Calculated properties

## WMoO6 (P4cc), (001)-plane biaxial strain: -2.25%
PET-OMat-S (machine-learned potential) results
strain-induced change in total energy: 7.032 meV/atom
⟨σ∥⟩ (tension positive): -3.900 GPa

## CrTaO4 (Cmmm), (001)-plane biaxial strain: -3%
GGA-PBEsol results
magnetic moment: 0.5 μB per atom

## Ta2S5 (Pbam)
RPBE results
remark: doubtful: it includes the strain energy of another functional's geometry
total-energy difference E − E_Pmm2: -107.0 meV/atom

## Ba3SrTa2O9 (P-3m1), (11-20)-plane biaxial strain: +2%
HSE06@PBE results
calculated band gap: 5.1 eV

## CdTaVO6 (P-1)
GGA-PBEsol results
volume: 13 Å³/atom

## LiAlTe2 (R3m)
GGA-PBE results
remark: without LO-TO splitting
highest phonon wavenumber at q = 0 (without LO–TO splitting): 385 cm-1

## AlTaO4 (Cmc2_1), +4.5% shear, axes [001] and [010]
GGA-PBEsol results
calculated Eg^dir: 3.322 eV

## SnSi5C6 (P3m1), -3% strain applied along the [1-100] axis
GGA-PBEsol results
a: 3.095 Å
unit-cell edge length c: 15.62 Å
theoretical density: 4.166 g/cc
⟨dNN⟩: 1.891 Å
minimum first-shell coordination distance d_min of Sn: 2.039 Å
first-shell Sn bond distance (max.): 2.187 Å

## AlIn3O6 (R3)
GGA-PBE results
remark: doubtful
reciprocal of the direction-averaged inverse hole effective mass: 2.555 m0

## Li4Na2HgPb (P4/mmm), -0.8% biaxial strain in the (001) plane
GGA-PBEsol results
volume: 20 Å³/atom

## NaGaSeTe (P-6m2)
LDA results
volume: 29 Å³/atom

## MgCd3Zn2S6 (P3m1), (0001)-plane biaxial strain: -2%
GGA-PBE results
strain along the (0001) plane normal: 1.463 %

## BaNi2P2O8 (R-3), (10-10)-plane biaxial strain: +1.5%
vdW-DF-cx results
magnetic moment: 0.0 μB per atom

## B1 RbCl
GGA-PBEsol results
theoretical density: 2.867 g/cc
⟨dNN⟩: 3.272 Å
a: 6.543 Å
mean distance between the rubidium site and the 6 closest atoms: 3.272 Å
measured: density 2.76 g/cm³ (cubic, 298 K), a = 6.54 Å (rock salt, 298 K)

## Pt2GeSi (P2_1/m)
GGA-PBEsol results
volume: 16 Å³/atom

## Zr6CN3 (R3), +2.25% strain applied along the [0001] axis
LDA results
volume: 14 Å³/atom

## Mg2CrB6 (P6/mmm)
r²SCAN results
magnetic moment: 0.2 μB per atom

## NiO (R-3m), (11-20)-plane biaxial strain: +1%
GGA-PBEsol results
remark: doubtful
average electron effective mass: 0.92 m0

## GaAlP2 (R3m)
SevenNet-l3i5 (machine-learned potential) results
volume: 21 Å³/atom

## V3C2F (P-4m2)
GGA-PBEsol results
average DOS within approximately ±0.2 eV of the Fermi level: 0.929 states/eV per atom
DOS spin polarization near EF: 14.81 %
max. atomic spin moment ms: 0.513 μB

## HfSi2GeO8 (P2/m)
LDA+U results
average electron effective mass: 0.59 m0

## Ga2AlBN4 (Pm)
GGA-PBEsol results
average electron effective mass: 0.31 m0

## TaMo5N6 (C2/m), under an applied pressure of 4 GPa
GGA-PBEsol results
calculated band gap: 0.0 eV

## InGaScAlO6 (R3), +1% uniaxial strain along [0001]
CHGNet 0.3.0 (machine-learned potential) results
strain-induced change in total energy: 0.508 meV/atom
uniaxial normal stress (compression negative): 1.532 GPa

## Cs4IrPtF12 (P-3m1)
HSE06+D3(BJ) results
magnetic moment: 0.1 μB per atom

## Al7Ga2P3As6 (Cm), -4.5% uniaxial strain along [100], other dimensions held
GLLB-SC results
reciprocal of the direction-averaged inverse hole effective mass: 0.291 m0

## Zn3S2Se (Cm), -1.6% strain applied along the [100] axis
r²SCAN results
volume: 20 Å³/atom

## SnGeTi2O8 (Pmmm), +1.6% strain applied along the [001] axis
MACE-MPA-0 (machine-learned potential) results
volume: 11 Å³/atom

## γ-GaSe (R3m), (0001)-plane biaxial strain: +2%
PBE+D3(BJ) results
strain along the (0001) plane normal: -1.369 %

## Cd3Mn2Te5 (R-3m), ferromagnetic
RPBE results
volume: 28 Å³/atom

## HfNiGe2Si2 (F222)
GGA-PBE results
volume: 16 Å³/atom

## InScO3 (P3m1)
SevenNet-l3i5 (machine-learned potential) results
incompressibility: 121 GPa